Calculated properties

| crystal | symmetry | system | functional | remark | calculated band gap [eV] |
|---|---|---|---|---|---|
| triclinic Fe6AlIn3Si6 | P1, #1 | - | DFT-HSE06 | - | 0.9 |
| hexagonal pentacopper silicide | P-62m, #189 | (10-10) slab, 11.4-Å-thick slab | DFT-HSE06 | - | 0.0 |
| cubic V12AlSn3 | Fm-3, #202 | - | HISS | - | 0.0 |
| tetragonal ZrNi5Al4 | P4/mmm, #123 | (110) slab, 6.1-Å-thick slab | DFT-HSE06 | - | 0.0 |
| tetragonal Sc2O | I41/amd, #141 | (110) slab, 10.8-Å-thick slab | DFT-HSE06 | - | 0.0 |
| tetragonal Rb2NiH4 | I4/mmm, #139 | (100) slab, 11.7-Å-thick slab | DFT-HSE06 | - | 2.8 |
| hexagonal MgAu2Ga | P63/mmc, #194 | (10-10) slab, 3.8-Å-thick slab | DFT-HSE06 | - | 0.0 |
| orthorhombic MnSbS2Cl | Pnma, #62 | - | DFT-PBEsol | not the ground state | 0.4 |
| Nb3Ru4Al | P4/mmm | (110) surface, 6.5 Å film | HISS | - | 0.0 |
| monoclinic BiAsTe3 | P21/m, #11 | - | DFT-r2SCAN | - | 0.6 |
| orthorhombic SrIn5 | Cmmm, #65 | (100) slab, 9.4-Å-thick slab | DFT-r2SCAN | - | 0.0 |
| monoclinic BiAlTe3 | P21/m, #11 | (001) slab, 21.4-Å-thick slab | DFT-HSE06 | - | 0.6 |
| Pd8AgZn2 | - | slab cut parallel to the (010) plane, thickness ≈ 10 Å, indices referred to the ordered cell, Pt substituted for the outermost Pd | DFT-PBEsol | - | 0.0 |
| rhombohedral lithium niobite | R3m, #160 | (11-20) slab, 7.2-Å-thick slab | r²SCAN+D3(BJ) | - | 0.5 |
| monoclinic MgBeCd4Zn2Te8 | Cm, #8 | - | DFT-HSE06 | - | 1.9 |
| L10 VRh | - | (110) slab, 15.3-Å-thick slab | HISS | - | 0.0 |